Computed values

In3GaAl2N6 in P3m1, neutral Al-on-In antisite (site 2 of 3), 36-atom cell, from the pure elements by SevenNet-l3i5 (machine-learned potential) -> formation energy -3.2 eV
WMoO4, Ru substituting for Mo in a sheet, 1 in 6 by DFT-r2SCAN -> substitution energy 4.8 eV
wurtzite InAs in P63mc, (10-10) surface, 14.9 Å film by DFT-PBEsol -> surface energy 0.5 J/m2; vs experiment: InAs (F-43m): surface energy 0.43 J/m² (single crystal, (110) face, indentation)
CoNiCu2 in Pmmm, (110) surface, 8.1 Å film by DFT-r2SCAN -> work function 4.9 eV
HfSeTe in P3m1, sheet, 3 layers by PBE+D3(BJ) -> cleavage energy 0.5 J/m2
4H-ZnS in P63mc, (11-20) surface, 5.7 Å film by DFT-PBEsol -> calculated band gap 2.7 eV; vs experiment: bulk ZnS (4H, P63mc): band gap 3.85 eV
3R-MoSSe in R3m, sheet, 1 layer by PBE+D2 (remark: doubtful) -> electron affinity 4.3 eV
InAl3O6 in R3 by DFT (LDA) (remark: doubtful: it includes the strain energy of another functional's geometry) -> formation energy -3.0 eV/atom
sodium cadmium tin telluride Na2CdSnTe4 in I-42m by PET-OMAD-S (machine-learned potential) -> elastic constant C44 9.60 GPa, Poisson's ratio (Hill average) 0.330
half-Heusler TiNiSi by DFT-PBE -> hole mass (harmonic mean over directions) 1.117 m_e, shear modulus (Hill average) 92.41 GPa, Young's modulus (Hill average) 231.4 GPa, elastic constant C11 261.4 GPa, elastic constant C12 102.5 GPa
MgAgAs-type ScAuSn by PET-MAD-S 1.6 (machine-learned potential) -> formation energy -0.8 eV/atom
(010) CoNiGeSi surface in Pmc2_1, 5.9-Å-thick slab by DFT-PBEsol -> calculated band gap 0.0 eV
indium gallium phosphide InGa2P3 in Imm2 by PET-OMAD-S (machine-learned potential) -> formation energy -0.3 eV/atom
zirconium ruthenium phosphide ZrRuP in Pnma, (010) facet, 5.8-Å-thick slab by DFT-PBEsol -> density of states within about 0.2 eV of the Fermi level 0.670 states/eV per atom
ZrSnSi2SO7 in Cm by DFT-r2SCAN -> hole mass (harmonic mean over directions) 1.366 m_e, energy of mixing from Zr2Si2SO7 and Sn2Si2SO7 in the Cm structure -24.47 meV/atom
cobalt nickel germanide CoNiGe2 in Pmn2_1, (010) facet, 10.7-Å-thick slab by DFT-PBE -> surface energy 2.1 J/m2